- Bi3InSe6 in R3m, n-type carriers: r²SCAN + SOC (remark: The undoped crystal's own electrons and holes change the coefficient by 10 μV/K or more up to 10¹⁹ per cm³ at 600 K and up to 10¹⁹ at 900 K, and the second set's often at heavier doping and lower temperature too. Those values hang on the gap, and on giving electrons and holes the same relaxation time. r2SCAN usually makes a gap too narrow. HSE06 gives these bands a gap of 0.30 eV) thermoelectric power at 600 K and a carrier density of 1e+18 cm⁻³ -168 uV/K, thermoelectric power at 600 K and a carrier density of 1e+19 cm⁻³ -192 uV/K, thermoelectric power at 600 K and a carrier density of 1e+20 cm⁻³ -60 uV/K
- PbSe in P63mc: r²SCAN+rVV10 upper bound on the polar well depth 1.0 meV per atom, total-energy difference E(nonpolar reference) − E(polar) 1.0 meV per atom